Calculated properties

Crystal; Space group; Case; Theory; Remark; Result
NiCu₂; Fm-3m, no. 225; Co-on-Ni substitution (Co_Ni), 1 in 8; DFT-PBEsol; -; calculated ε(lowest unoccupied) − ε(highest occupied) 0.000 eV
TaWMoSi₆; Cm, no. 8; neutral Ta antisite on the Si site (Ta_Si) (next to 3 Mo, 5 Si and 2 Ta), 27-atom cell, from the pure elements; DFT-PBEsol; -; formation energy 2.28 eV
TiNiGe(010) slab; Pnma, no. 62; 3.8 Å film; DFT (LDA); -; work function Φ 4.67 eV
TiNbP₂; Imm2, no. 44; -; MACE-MPA-0 (machine-learned potential); -; lowest Γ-point phonon frequency excluding acoustic modes (imaginary reported as negative) 155.2 cm⁻¹
niobium metal(111) slab; -; 4.8 Å film; DFT-PBEsol; -; electronic DOS in a window of about ±0.2 eV centered on the Fermi energy 0.911 states/eV per atom
ordered In₀.₂₅Ga₀.₇₅Se₀.₇₅S₀.₂₅; P3m1, no. 156; neutral interstitial S (Sᵢ), 32-atom cell, from the pure elements; PBE+D3(BJ); -; formation energy -0.06 eV
ordered In₀.₂₅Ga₀.₇₅As₀.₅Sb₀.₅; P3m1, no. 156; neutral As vacancy (V_As) (next to 4 Ga), under +1.6% of biaxial strain in the (0001) plane, 32-atom cell, from the pure elements; DFT (LDA); doubtful: it includes the strain energy of another functional's geometry; formation energy 2.66 eV
ordered MoGe₀.₅Si₁.₅(010) slab; Amm2, no. 38; 9.1 Å film; DFT-PBEsol; -; "mean nearest-neighbor separation 2.543 Å; vertical distance between the film's topmost and bottommost nuclei 7.161 Å; min. internuclear distance 2.500 Å"
HgP₄(010) slab; P2₁/c, no. 14; 15.6 Å film; PBE0@PBE; -; IP 5.61 eV
Mg3ZnO4; R-3m; H substituting for O (next to 6 Mg), 1 in 36; MACE-MPA-0 (machine-learned potential); -; substitution energy E_sub 5.95 eV
molybdenum monoboride(110) slab; I4₁/amd, no. 141; 4.4 Å film; PET-MAD-S 1.6 (machine-learned potential); -; surface energy γ 2.79 J m-2
LiCaN(010) slab; Pnma, no. 62; 5.4 Å film; DFT-PBEsol; -; calculated band gap Eg 0.59 eV
ordered AlAs₀.₂₅Sb₀.₇₅; R3m, no. 160; -; PBE+D3(BJ); -; calculated minimum direct energy gap 0.439 eV
TaMo₄(010) slab; Fmmm, no. 69; 4.5 Å film; DFT-PBE; -; surface energy γ 2.66 J m-2
NaNbSeS(11-20) slab; P-6m2, no. 187; 8.5 Å film; PET-MAD-S 1.6 (machine-learned potential); -; surface energy γ 1.11 J m-2
Ga3Te2Se; C2/m; sheet, 1 layer; PET-OMAD-S+D3(BJ) (machine-learned potential); -; formation energy per atom -0.22 eV per atom